DFT results

Pb$_3$Zn$_2$Se$_2$Te$_3$ (Immm) by MACE-MPA-0 (machine-learned potential) → energy of formation -0.35 eV per atom
Co$_2$Pt$_5$Ni$_3$ (C2/m), (001) plane strained biaxially by +1.6%, remaining dimensions unchanged by EAM (force field) → energy relative to the unstrained cell 9.595 meV/atom, mean in-plane stress, positive in tension 7.354 GPa
InGaPSb (R3m) by r2SCAN → density 5.109 g/cm³, mean distance to the nearest neighbour 2.558 Å, lattice constant a 4.241 Å, lattice constant c 42.23 Å, mean distance from the Ga site to its 4 nearest neighbours 2.529 Å
Fe$_3$In (Fm-3m) by PBEsol → computed band gap 0.00 eV